Calculated properties

formula & space group & case & functional & remark & result \\
\hline
amorphous In-Ga-Zn oxide (In:Ga:Zn = 2:1:1) & - & O atom (neighbours Ga at 1.92 Å (which has 4 O), In at 2.11 Å (5 O), In at 2.17 Å (5 O), In at 2.27 Å (6 O)), defect-free, quenched sample 5, 1 eV broadening, energy scale calibrated to ZnO's measured peak & r2SCAN with half a core hole & not checked against measurements; a learned potential made the glass & maximum cross-section σ$_{max}$ of the 1st of 3 O K-edge absorption peaks 1.14 Mb; O K-edge XAS peak cross-section (peak 2 of 3) 0.78 Mb; photoabsorption cross-section σ at the 3rd of 3 O K-edge peaks 0.42 Mb \\
LiF(100) & - & ligand transfer F* + SiCl(CH3)3 → Cl* + SiF(CH3)3, which hands Cl to a top Li atom (originally bonded to 5 F), 1.18 nm² cell & r2SCAN+rVV10 & this method missed its lab check on barriers; the product has a lower form & overall barrier height with desorption, max(E$_{j}$ − E$_{i}$) for state j after state i 1.95 eV \\
clean Al(111) & - & F atom (in F4W; bonded to W, and to Al of the surface; one of 3 alike) of the adsorbed product of the step WF5* → WF4* + F* (earlier: WF6 dissociates at its bond to F), coverage 0.91 × 10¹⁴ cm⁻² & r2SCAN+rVV10 & not fully relaxed in its magnetic state; may be in another magnetic state; the product may have lower forms & length of the F–W bond 2.03 Å; F–Al bond length to the surface 1.89 Å; vertical position with respect to the top non-H surface atom prior to adsorption 2.1 Å \\
Ge(100)-2×1 with the dangling bond of every dimer atom saturated by one I & - & etch step (*Ge)2(*GeI)GeI + HI(g) → (*Ge)(*GeI)GeI2 + *GeH (HI breaking the Ge-Ge back bond), cell area 1.28 nm² & HSE06-D3(BJ)//r2SCAN+rVV10 & r2SCAN+rVV10 missed its lab check on barriers; a higher saddle may lie on the way; a lower path may exist & energy barrier from the adsorbed reactants to the transition state 2.42 eV; relative TS energy (separated reactants = 0) 2.12 eV; ΔE‡_rev 1.26 eV; overall reaction barrier, taken as the greatest climb from any state to one after it 2.42 eV \\
an O vacancy with added N near the interface of amorphous HfO2 on amorphous InGa3Zn2O8 & - & 5.8 Å into the amorphous HfO2 from interface 1 & r²SCAN & one site in one model; includes a wider rearrangement of the stack; the same calculation in HSE06 missed its lab check & (+5/+4) charge transition level above the VBM of amorphous InGa$_{3}$Zn$_{2}$O$_{8}$ 1.19 eV \\
HfO$_{2}$ & No. 29 & silicon–oxygen complex (Si$_{Hf}$–O$_{i}$), C1 geometry, q = +1 & PBEsol at r2SCAN's lattice & - & d(O–O) at the defect 1.348 Å; average Si–O bond length over 3 bonds to the defect Si 1.775 Å \\
P-doped Σ11(113)[1$\bar{1}$0] symmetric tilt grain boundary in bcc Mo & - & substitutional at Mo site, 1.01 solute atoms/nm² & PBEsol + Landauer transport & the same calculation in r2SCAN missed its lab check on pure metals' clean boundaries; may not be converged & excess specific resistance relative to the clean boundary 0.024 fΩ m²; resistance-area product 0.841 fΩ m²; 1 − T̄ (T̄ = mean electron transmission probability) 51.4 %; area-normalised Landauer conductance, G/A 0.6119 ×10¹⁵ S/m² \\
amorphous GeO2 & - & one Ar atom, at one cell's lowest site, centred 3.15 Å from the nearest atom of the undisturbed glass, closest contact Ar to O 3.17 Å, at rest & r2SCAN+rVV10 & a learned potential made the glass & largest harmonic wavenumber of the guest species with the host immobilized 70 1/cm; 2nd highest harmonic frequency from the guest-only partial Hessian 40 1/cm; 3rd highest guest harmonic frequency in the frozen-host approximation 30 1/cm \\
clean InN(11-20) & - & reaction GeH4(g) → GeH3* + H* (dissociative adsorption; GeH3 goes to the N atom and H to the In atom) at two bonded surface atoms (bare In and bare N), 1.40 nm² cell & transition-state theory on rev-vdW-DF2//r2SCAN+rVV10 & r2SCAN+rVV10 missed its lab check on barriers & base-10 logarithm of the per-site rate (s⁻¹, per free site) of barrier crossing from the gas at 1 Torr and 400 °C 0.4; base-10 logarithm of the per-site rate (s⁻¹, per free site) of barrier crossing from the gas at 1 Torr and 550 °C 0.8; base-10 logarithm of the per-site rate (s⁻¹, per free site) of barrier crossing from the gas at 1 Torr and 700 °C 1.1; log10(k/s⁻¹) from the adsorbed state at 400 °C 7.5; log10(k/s⁻¹) from the adsorbed state at 550 °C 8.3; log10(k/s⁻¹) from the adsorbed state at 700 °C 8.8 \\
clean Cu(111) & - & one impact of a neutral 25 eV Ne atom, target at 0 K, bombarded at normal incidence, line of incidence 0.71 and 1.90 Å from two Cu atoms in the top surface plane, depth zero at the highest host atom, negative on the vacuum side & r2SCAN molecular dynamics & the pseudopotentials make the closest collision's repulsion too low; one trajectory, not a mean & projectile depth d(t = 28.4 fs) -0.67 Å; projectile depth d(t = 36.7 fs) -0.99 Å; projectile depth d(t = 44.2 fs) -1.49 Å; projectile depth d(t = 51.3 fs) -2.02 Å; projectile depth d(t = 65 fs) -3.10 Å; projectile depth d(t = 71.9 fs) -3.64 Å \\
amorphous In-Ga-Zn oxide (In:Ga:Zn = 5:1:6) & - & O atom (bonded to 1 In and 3 Zn at 1.96 to 2.15 Å), defect-free, quenched sample 6 & r2SCAN with semicore states & such values missed their lab check; a learned potential made the glass & ¹⁷O NMR quadrupolar coupling parameter C_Q -2.24 MHz \\
Ni & No. 225 & self-supporting film (orientation (110), thickness 0.73 nm), 6-layer slab at 300 K, current in the [1$\bar{1}$0] direction, from site projections within atomic spheres & GGA-PBEsol & - & relative contribution of atomic layer 1 from the top to the ballistic conductance 17.9 %; relative contribution of atomic layer 2 from the top to the ballistic conductance 18.5 %; relative contribution of atomic layer 3 from the top to the ballistic conductance 13.6 % \\
beta-Si$_{3}$N$_{4}$ & - & aluminum–vacancy complex (Al$_{Si}$–V$_{N}$), 3-fold Si-coordinated N site, mean distance 1.73 Å, total magnetic moment 0 μB for q = +2 and 1 μB for q = +1 & r2SCAN + one-dimensional multiphonon theory with HSE06 coupling & a lower electronic state was found; one charge is never the lowest (negative U); the carrier changes its orbital on the way; such values missed their lab check badly, and real capture can be far faster & direct non-radiative multiphonon capture cross-section for holes at 300 K, defect initially in charge state +1 4e-24 cm² \\
the gas-phase protolysis Al(CH3O)2F + CH3OH → Al(CH3O)3 + HF & - & - & ωB97X-D3(BJ) & - & Δ$_{r}$S(298 K, 1 bar) -27.3 J/(mol K); zero-point vibrational energy contribution to the heat of reaction -6.4 kJ/mol \\
MFM capacitor at 0 V (ferroelectric: Pca21 Hf$_{0.5}$Zr$_{0.5}$O$_{2}$ (111), both electrodes: Pt (111)) & - & 6 cation planes thick, ordered alloy, fcc Pt strained to fit the film, abrupt single-domain model, polarization counted from cubic fluorite, with Y in place of all the outermost cations and 1/2 O removed for each outermost cation at its top interface, polarized away from the top interface & RPBE on r2SCAN+rVV10 geometries & not checked against measurements; an electrode reconstructed in the reference capacitor & change in the top electron barrier on going from the stoichiometric to the off-stoichiometric interface 0.94 eV \\
a-In-Zn-O (cation ratio In:Zn = 1:3) & - & metal with a share of the trapped electrons at an O vacancy (charge 0) & HSE06 ΔSCF on r2SCAN geometries & not checked against measurements; a learned potential made the glass; most sites may ionize in a larger cell; some sites include a lasting rearrangement of the glass & site-averaged In 3d CLS (23 In sites, site BE minus mean In BE in the defect-free film) -0.43 eV; min. ΔBE(In 3d) (23 In sites, vs. mean In BE of the defect-free film) -0.96 eV; In 3d core-level binding energy shift relative to the In average in the defect-free film (maximum over 23 sites where the atom is In) 0.10 eV; In 3d XPS BE shift variability between sites where the probed atom is In (1 SD, n = 23) 0.27 eV; average In 3d chemical shift for indium bonded to 3 O (3 sites, relative to the mean indium binding energy in the defect-free film) -0.55 eV; average In 3d chemical shift for indium bonded to 4 O (15 sites, relative to the mean indium binding energy in the defect-free film) -0.42 eV \\
GaAs & No. 216 & periodically ordered alloy containing 1 Ge_Ga per 8 Ga lattice sites, electrically neutral F$\bar{4}$3m cell of Ga$_{7}$GeAs$_{8}$, shear loading along [11$\bar{2}$] on (111), fully relaxed apart from the imposed shear & r²SCAN & not checked against measurements; another distortion may set in much earlier; earlier instabilities weren't tested & ideal shear strength (ISS) taken as the first peak in true stress 5.70 GPa; engineering shear strain γ at the ideal shear strength 45.5 %; ideal shear strength change (τ$_{alloy}$ − τ$_{host}$)/τ$_{host}$ -10.3 % \\
a-In-Zn-O (cation ratio In:Zn = 1:2) & - & O atom (bonded to 1 In and 3 Zn at 1.92 to 2.19 Å), melt-quench model no. 7, without defects & LAK on r2SCAN geometries & such values missed their lab check; a learned potential made the glass & ¹⁷O NMR quadrupolar coupling parameter C_Q 1.84 MHz \\
galena (PbS) & No. 225 & potassium interstitial defect & r2SCAN+rVV10 & - & d$_{NN}$(K–S) at q = +1 2.85 Å \\
ordered Hf$_{0.5}$Zr$_{0.5}$O$_{2}$ & No. 7 & yttrium–hydrogen complex (Y$_{Hf}$–H$_{i}$), polar orthorhombic phase, Hf and Zr in alternate (001) planes, charge -1, spin 1/2, about C1 symmetry, nucleus: Hf with 7 O at 2.06 to 2.20 Å, 3.38 Å from the atom with the most spin & PBEsol on HSE06 geometries & this charge is never the stable one & Voronoi atomic spin population ρ 0.050 electrons \\
Cl$_{2}$ on a fluorinated rutile TiO$_{2}$(110) slab with 5.2 terminal and 5.2 bridging F per square nanometre & - & undissociated, 0.87 molecules/nm² & r2SCAN+rVV10 & the surface is metastable, as it has a lower form & shortest nonbonded Cl···Ti distance between adsorbate Cl and surface Ti 4.04 Å; largest adsorption-induced change in Cl-Cl bond length 0.004 Å \\
MgO & No. 225 & sodium–titanium complex (Na$_{Mg}$–Ti$_{Mg}$), ground-state configuration in each charge state & r²SCAN & not checked against measurements & defect relaxation volume in charge state +1 at E$_{F}$ = E$_{VBM}$ 5.5 Å^3; ΔV$_{rel}$ (q = +1, E$_{F}$ = E$_{C}$) 15.3 Å^3; lower bound over defect orientations of the formation energy change per unit tensile biaxial strain in the (001) plane, charge +1, Fermi level at VBM -85 meV/%; upper bound over defect orientations of the formation energy change per unit tensile biaxial strain in the (001) plane, charge +1, Fermi level at VBM -71 meV/%; strain sensitivity of the defect formation energy under [110] uniaxial tensile stress, signed minimum over orientations (q = +1, Fermi level at VBM) -44 meV/%; max. dE_f/dε over orientations (uniaxial stress ∥ [110], tensile ε > 0, q = +1, E$_{F}$ = E$_{VBM}$) -23 meV/% \\
CdS & No. 216 & shear plane (111), shear direction [11$\bar{2}$], remaining stresses zero & r²SCAN & - & interatomic distance of the most elongated Cd-S neighbor pair at 38.5% applied shear strain 2.585 Å; interatomic distance of the most elongated Cd-S neighbor pair at 42% applied shear strain 2.593 Å; interatomic distance of the most elongated Cd-S neighbor pair at 43.5% applied shear strain 2.597 Å; interatomic distance of the most elongated Cd-S neighbor pair at 45.5% applied shear strain 2.603 Å; interatomic distance of the most elongated Cd-S neighbor pair at 49% applied shear strain 2.612 Å \\
a single Ti adatom on Ir(111) under 1.5% of biaxial tension & - & - & GGA-PBEsol & not checked against measurements & activation energy for adatom hopping along the easiest direction 0.449 eV \\